Calculated properties

[HSE06 (partly with r²SCAN force constants) + T-matrix and Boltzmann transport] BN (F-43m), interstitial P, charge +1, no free-carrier scattering (remark: the same calculation in r2SCAN missed its lab check on dopants that give free carriers; the defect's scattering is probably a little low; rough, as it's largely extrapolated to long waves): phononic thermal conductivity at 300 K with 1 × 10²¹ defects per cubic centimetre = 74.9 W/m·K
[PBEsol] non-polar orthorhombic (Pbcn) Hf0.5Zr0.5O2 with Y on 6.25% of the cation sites and F on 3.12% of the anion sites, stress-free, one quasi-random Hf15Zr15Y2O62F2 cell (remark: not checked against measurements): energy relative to the polar orthorhombic Pca2_1 phase = 94.1 meV per formula unit
[rev-vdW-DF2] O₂ on an otherwise clean Ir(111) surface, molecular adsorption, coverage 0.98 nm⁻² (remark: the same calculation in r2SCAN+rVV10 missed its lab check): E_ads (negative for stable adsorption) = -1.46 eV
[LC-ωPBE-D3(BJ)/SMD//B3LYP-D4] Ge cluster model GeHF₂-GeH₃ undergoing Ge-Ge oxidation by HO₂⁻ in water, 1 M etchant, +3 explicit H2O, multi-step oxidation (remark: this method missed its lab check; ωB97M-V's barriers for Ge and SiGe are far above those from measured etch rates): overall free-energy barrier ΔG‡ (25 °C, largest climb from the reactants or any earlier minimum, even an off-pathway one) = 126.5 kJ/mol, log10 of the Eyring rate constant per bond (s⁻¹) at 25 °C and 1 M etchant = -9.4
[optB88-vdW//rev-vdW-DF2] HCl adsorbed on the Ni (111) facet (remark: the same calculation in rev-vdW-DF2 missed its lab check): adsorption energy (negative values indicate binding) = -0.26 eV
[B2GP-PLYP-D3(BJ)//ωB97X-D3(BJ)] gas-phase dissociative ionization e⁻ + NiCpH → NiCp + H⁺ + 2 e⁻ (remark: not checked against measurements): thermochemical onset at 0 K = 15.76 eV
[HSE06] pyrite-type CuSe₂, r2SCAN-relaxed structure: average Fermi velocity = 5.43 ×10⁵ m/s
[PBEsol on r²SCAN+rVV10 geometries] rutile TiO2, (110) film at -3% biaxial strain, space group Imma, the ideal rutile cell's axes a ≤ b (remark: not checked against measurements; functionals give different space groups): mean Born dynamical charge of titanium in the a direction = 5.90 e, avg. Ti Born effective charge (BEC, bb component) = 5.90 e, average dynamical effective charge of titanium in the c direction = 7.30 e, mean Born dynamical charge of oxygen in the a direction = -2.95 e, avg. O Born effective charge (BEC, bb component) = -2.95 e, average dynamical effective charge of oxygen in the c direction = -3.65 e
[r²SCAN ΔSCF on r²SCAN+rVV10 geometries] low-cristobalite SiO₂ (101) facet terminated by single silanols at 4.9/nm², O atom (in a molecule with no bond to the surface; bonded to H and C; donating an H bond to O) of intact adsorbed tBuCOOH, surface concentration Γ = 0.61 nm⁻² (remark: its lab check passed, but had no case like this): BE(O 1s) relative to E_vac of the surface prior to adsorption (single-line experimental calibration) = 539.37 eV, O 1s binding energy shift relative to the substrate peak = 1.39 eV, initial-state component of the O 1s binding energy shift with respect to the substrate line = 1.14 eV, final-state relaxation term in BE(O 1s) − BE(substrate O 1s) = 0.25 eV
[r²SCAN with HSE06 band edges] alpha-AlF₃, interstitial chlorine (Clᵢ), under the most favourable growth conditions for the dopant, Δμ_Cl = -1.2 eV relative to the elemental phase (remark: a lower state may be missing; an unsure finite-size correction; the guest may have taken a host atom's site; not checked against measurements): E_f(q = +3, EF = E_VBM) = 0.28 eV
[r²SCAN ΔSCF on r²SCAN+rVV10 geometries] Ru(0001)-(2×2) with 0.25 ML of O in hcp sites, C atom (in CH3; bonded to 3 H, and to 3 Ru of the surface) of reacted AlHMe2 (split into CH4Al (on O and Ru) and CH3 (on Ru)), surface concentration Γ = 0.99 nm⁻² (remark: not checked against measurements; other products may be lower): core-level C 1s binding-energy shift (relative to C bonded to 3 H and Al in gaseous AlHMe2, after adding the adsorbate-free surface's work function) = -0.57 eV, initial-state part of the C 1s shift (relative to C bonded to 3 H and Al in gaseous AlHMe2, after adding the adsorbate-free surface's work function) = 2.78 eV, final-state (screening) part of the C 1s shift (relative to C bonded to 3 H and Al in gaseous AlHMe2, after adding the adsorbate-free surface's work function) = -3.35 eV
[LAK + Boltzmann transport with a constant relaxation time] intermetallic YZnSn₂ (P4/nmm, #129), r2SCAN-relaxed structure (remark: the same calculation in r2SCAN missed its lab check on Hall coefficients for a constant mean free path): normal Hall coefficient at 295 K (low field along a, negative for n-type conduction) = 1.07 ×10⁻¹⁰ m³/C, normal Hall coefficient at 295 K in a weak magnetic field parallel to c (negative for n-type conduction) = 1.11 ×10⁻¹⁰ m³/C, orientation-averaged normal Hall coefficient at 295 K (low field, negative for n-type conduction) = 1.08 ×10⁻¹⁰ m³/C